Computed values

formula  space group  method  result
Y5MgAg4  P4/mmm  r2SCAN  unscreened Drude plasma frequency ħω_p 4.14 eV; minimum unscreened ħω_p over polarizations 3.77 eV; energy of the lowest-lying plasmon 11.32 eV; localized surface plasmon resonance quality factor −ε1/ε2 at 633 nm 0.39; αs (opaque sample) 40 %; visible light transmittance of a 10 nm film 45 %
NbGaGe  Cmcm  r2SCAN  unscreened Drude plasma frequency ħω_p 3.04 eV; minimum unscreened ħω_p over polarizations 2.58 eV; energy of the lowest-lying plasmon 18.39 eV; αs (opaque sample) 50 %; visible light transmittance of a 10 nm film 20 %; width of the hyperbolic region 0.00 eV
Mg2HfIn  P4/mmm  r2SCAN  unscreened Drude plasma frequency ħω_p 4.35 eV; minimum unscreened ħω_p over polarizations 4.29 eV; energy of the lowest-lying plasmon 12.67 eV; αs (opaque sample) 44 %; visible light transmittance of a 10 nm film 22 %; width of the hyperbolic region 0.00 eV
Ca2Mg3Ni2  C2/m  r2SCAN  unscreened Drude plasma frequency ħω_p 4.42 eV; minimum unscreened ħω_p over polarizations 4.11 eV; energy of the lowest-lying plasmon 10.35 eV; localized surface plasmon resonance quality factor −ε1/ε2 at 633 nm 0.58; αs (opaque sample) 32 %; visible light transmittance of a 10 nm film 31 %
Li8AuIn2  R-3m  r2SCAN  unscreened Drude plasma frequency ħω_p 5.07 eV; minimum unscreened ħω_p over polarizations 4.17 eV; energy of the lowest-lying plasmon 2.90 eV; width of the transparency window above the plasmon 0.00 eV; localized surface plasmon resonance quality factor −ε1/ε2 at 633 nm 2.1; αs (opaque sample) 25 %
Ti4InC2Se  P-6m2  r2SCAN  unscreened Drude plasma frequency ħω_p 2.88 eV; minimum unscreened ħω_p over polarizations 2.05 eV; energy of the lowest-lying plasmon 16.53 eV; αs (opaque sample) 48 %; visible light transmittance of a 10 nm film 28 %; width of the hyperbolic region 0.00 eV
La3Cu2Zn  P4/mmm  r2SCAN  unscreened Drude plasma frequency ħω_p 4.60 eV; minimum unscreened ħω_p over polarizations 4.21 eV; energy of the lowest-lying plasmon 11.58 eV; localized surface plasmon resonance quality factor −ε1/ε2 at 633 nm 0.16; αs (opaque sample) 39 %; visible light transmittance of a 10 nm film 25 %
LaMgPt4Ga2  R-3m  r2SCAN  unscreened Drude plasma frequency ħω_p 4.93 eV; minimum unscreened ħω_p over polarizations 3.54 eV; energy of the lowest-lying plasmon 12.46 eV; localized surface plasmon resonance quality factor −ε1/ε2 at 633 nm 0.68; αs (opaque sample) 34 %; visible light transmittance of a 10 nm film 29 %
Sc3Ag2Zn9  Immm  r2SCAN  unscreened Drude plasma frequency ħω_p 4.07 eV; minimum unscreened ħω_p over polarizations 3.30 eV; energy of the lowest-lying plasmon 12.81 eV; localized surface plasmon resonance quality factor −ε1/ε2 at 633 nm 0.58; αs (opaque sample) 36 %; visible light transmittance of a 10 nm film 30 %
HfMnRh2  Fm-3m  r2SCAN  unscreened Drude plasma frequency ħω_p 3.63 eV; energy of the lowest-lying plasmon 13.73 eV; αs (opaque sample) 46 %; visible light transmittance of a 10 nm film 30 %; average imaginary part of the interband relative permittivity (800–2500 nm) 37
La3Cu2Al3  Cmcm  r2SCAN  unscreened Drude plasma frequency ħω_p 2.59 eV; minimum unscreened ħω_p over polarizations 2.39 eV; energy of the lowest-lying plasmon 12.36 eV; localized surface plasmon resonance quality factor −ε1/ε2 at 633 nm 0.08; αs (opaque sample) 39 %; visible light transmittance of a 10 nm film 19 %
Nb3V8Sb  P3m1  r2SCAN  unscreened Drude plasma frequency ħω_p 2.42 eV; minimum unscreened ħω_p over polarizations 1.44 eV; energy of the lowest-lying plasmon 19.66 eV; localized surface plasmon resonance quality factor −ε1/ε2 at 633 nm 0.02; αs (opaque sample) 37 %; visible light transmittance of a 10 nm film 14 %